DFT results

r2SCAN run on FeCoGaAl [Pmmm] finished: average QTAIM atomic volume of Fe = 14.8 Å³, average QTAIM atomic volume of Co = 14.7 Å³, average QTAIM atomic volume of Ga = 12.6 Å³, average QTAIM atomic volume of Al = 5.8 Å³
r2SCAN run on V4SrCs2O12 [P4/mmm, tetragonal] finished: shear modulus = 24.9 GPa, Young's modulus E = 64.6 GPa, Poisson ratio = 0.30, ρ_calc = 3.53 g cm⁻³, K = 52.7 GPa, A^U = 0.13
r2SCAN run on Pd6MgY5 [Immm, orthorhombic] finished: ω_p = 4.54 eV, root-mean-square Fermi velocity = 5.55 ×10⁵ m/s, ρλ = 14.1 ×10⁻¹⁶ Ω m², minimum plasma frequency = 4.12 eV, largest principal plasma frequency = 5.19 eV, figure of merit ρλ along the optimal transport axis = 11.2 ×10⁻¹⁶ Ω m²
r2SCAN run on AlLaGe [P-6m2, hexagonal] finished: bare Drude plasma energy = 2.33 eV, smallest principal Drude plasma energy ħω_p = 2.13 eV, first (lowest) plasmon energy = 14.04 eV, plasmonic quality factor −ε_1/ε_2 at 633 nm = 0.09, solar-weighted absorptance of an optically thick sample = 45 %, visible transmittance T_vis at a film thickness of 10 nm = 36 %
r2SCAN run on TaRu [P4/mmm] finished: absolute value of eQV_zz/h at the ruthenium nucleus = 26.6 MHz, highest Ru NQR frequency = 7.97 MHz
r2SCAN shifted to the HSE06 gap+SOC run on TaBiO4 [Cm, monoclinic] finished: absorption threshold for vertical transitions at α = 1 μm⁻¹ = 4.44 eV, calculated absorption onset energy minus bandgap = 0.52 eV, absorption threshold for vertical transitions at α = 10 μm⁻¹ = 4.58 eV, direct absorption coefficient at 589 nm = 0.00 per μm, ideal solar cell efficiency for a 0.5 μm thick absorber with direct absorption only = 0.0 %
r2SCAN run on Y4Ag2ZnAl [R-3m] finished: enthalpy of formation = -0.36 eV/atom
r2SCAN+rVV10 run on Bi2Ba5P [C2/c, monoclinic] finished: elastic constant C11 = 37.0 GPa, elastic constant C12 = 19.5 GPa, elastic constant C13 = 15.2 GPa, elastic constant C22 = 31.4 GPa, elastic constant C23 = 20.6 GPa, elastic constant C33 = 53.2 GPa
r2SCAN+rVV10 run on C11H6N2O [P2_1/c, monoclinic] finished: V/N = 10.9 Å3/atom
r2SCAN run on Ti6TaMo2 [C2/m] finished: imaginary part of the interband dielectric function at 3 eV = 18, imaginary part of the interband dielectric function at 5 eV = 10
r2SCAN+rVV10 run on TlHgAt [P4/nmm, tetragonal] finished: distance to the convex hull = 32 meV atom⁻¹, ρ_calc = 9.52 g cm⁻³, E_form (SOC) = -0.251 eV/atom
r2SCAN run on Pt2CoGe4 [C2/m, monoclinic] finished: elastic constant C44 = 78.5 GPa, elastic constant C55 = 92.7 GPa, elastic constant C66 = 83.1 GPa, elastic constant C15 = -39.4 GPa, elastic constant C25 = 12.2 GPa, elastic constant C35 = -4.8 GPa
r2SCAN+rVV10 run on Fr2Te2Se3 [C2/m, monoclinic] finished: imaginary part of the interband dielectric function at 0.5 eV = 47, imaginary part of the interband dielectric function at 0.75 eV = 18, imaginary part of the interband dielectric function at 1 eV = 13, imaginary part of the interband dielectric function at 1.25 eV = 13, imaginary part of the interband dielectric function at 1.5 eV = 19, imaginary part of the interband dielectric function at 2 eV = 8.0
r2SCAN run on Al2Ga3Ag6 [R-3m, rhombohedral] finished: zz component of the Al electric-field-gradient tensor in its principal axis system = -0.91 ×10²¹ V/m², Al-site field-gradient asymmetry parameter = 0.00, absolute value of eQV_zz/h at the aluminum nucleus = 3.21 MHz, highest Al NQR frequency = 0.964 MHz
r2SCAN run on CoTa4Si [I422, tetragonal] finished: shear modulus = 114 GPa, Young's modulus E = 292 GPa, Poisson ratio = 0.29, ρ_calc = 14.3 g cm⁻³, K = 228 GPa, A^U = 0.06
HSE06 run on C4H6FN3Zn [I-42d, tetragonal] finished: calculated minimum direct energy gap = 6.30 eV, calculated fundamental gap including spin–orbit effects = 6.30 eV
r2SCAN run on Fe8W3Nb [P3m1, trigonal] finished: NN Fe–Fe separation = 2.36 Å, NN W–Fe separation = 2.74 Å, NN Nb–Fe separation = 2.81 Å
r2SCAN run on Pd2ScSb [Pmmn, orthorhombic] finished: NN Sc–Pd separation = 2.78 Å, NN Pd–Sb separation = 2.80 Å
r2SCAN+rVV10 run on C12H9Ag3As2N2O12 [P-1, triclinic] finished: hole effective mass m_h* at 2° from [100] = 3.0 mₑ, effective hole mass along a direction 12 degrees from the crystallographic b axis = 17 mₑ
r2SCAN run on Ga4Ag3MgLa2 [P-4m2, tetragonal] finished: hyperbolic bandwidth = 0.00 eV, mean imaginary part of the interband dielectric function from 800 to 2500 nm = 31
r2SCAN run on Ta4Zr [I4/m, tetragonal] finished: elastic constant C11 = 232 GPa, elastic constant C12 = 129 GPa, elastic constant C13 = 136 GPa, elastic constant C33 = 241 GPa, elastic constant C44 = 53.5 GPa, elastic constant C66 = 50.9 GPa
r2SCAN shifted to the HSE06 gap run on IrAgS2 [P6_3/mmc, hexagonal] finished: long-wavelength refractive index = 3.09, optical dielectric constant = 9.55, refractive index at 589 nm = 3.75, long-wavelength Δn = 0.004, birefringence (λ = 589 nm) = 0.675, absorption threshold for vertical transitions at α = 1 μm⁻¹ = 2.12 eV
r2SCAN+rVV10 run on Mn2SnSe4 [Pnma] finished: distance to the convex hull = 35 meV atom⁻¹, cohesive energy (E_coh) = 3.71 eV/atom, ρ_calc = 5.31 g cm⁻³, E_form (SOC) = -0.684 eV/atom
r2SCAN run on SnAg4 [I4/m, tetragonal] finished: imaginary part of the interband dielectric function at 3 eV = 6.9, imaginary part of the interband dielectric function at 5 eV = 3.6
r2SCAN+U run on Ac2FeSnO6 [P21/c] finished: n(Fe 3d) per atom summed over filled states = 6.1, VBM-referenced center of mass of the occupied Fe 3d partial DOS = -3.44 eV, n(Ac 6d) per atom summed over filled states = 1.1, VBM-referenced center of mass of the occupied Ac 6d partial DOS = -4.09 eV, n(Ac 5f) per atom summed over filled states = 0.4, VBM-referenced center of mass of the occupied Ac 5f partial DOS = -3.75 eV
r2SCAN run on ZnPt2Sc2 [Immm, orthorhombic] finished: enthalpy of formation = -1.09 eV/atom
r2SCAN run on Ga3Pt4IrLa2 [P-4m2, tetragonal] finished: n(Pt 5d) per atom summed over filled states = 8.9, centroid of the occupied Pt 5d PDOS (E_F = 0) = -3.79 eV, n(Ga 4s) per atom summed over filled states = 1.2, centroid of the occupied Ga 4s PDOS (E_F = 0) = -7.08 eV, n(Ga 4p) per atom summed over filled states = 2.1, centroid of the occupied Ga 4p PDOS (E_F = 0) = -3.53 eV
r2SCAN run on Ni6NbGe [P-6m2, hexagonal] finished: enthalpy of formation = -0.17 eV/atom
r2SCAN+rVV10 run on Zn3K2Cl8 [C2/m, monoclinic] finished: hole effective mass at 3° from the c axis = 5.3 mₑ, hole effective mass along the b axis = 19 mₑ, m_h at 3° to the (100) plane normal = 19 mₑ
r2SCAN+rVV10 shifted to the HSE06 gap run on S2Cl2 [Fdd2, orthorhombic] finished: absorption threshold for vertical transitions at α = 1 μm⁻¹ = 3.82 eV, calculated absorption onset energy minus bandgap = 0.05 eV, absorption threshold for vertical transitions at α = 10 μm⁻¹ = 3.91 eV, direct absorption coefficient at 589 nm = 0.00 per μm, ideal solar cell efficiency for a 0.5 μm thick absorber with direct absorption only = 0.2 %
r2SCAN run on Ti5ScC6 [C2/m, monoclinic] finished: NN Ti–C separation = 2.13 Å, NN Sc–C separation = 2.25 Å
r2SCAN run on Ga4AuPdSr2 [Amm2, orthorhombic] finished: shear modulus = 24.6 GPa, Young's modulus E = 64.3 GPa, Poisson ratio = 0.31, ρ_calc = 7.10 g cm⁻³, K = 51.6 GPa, A^U = 1.1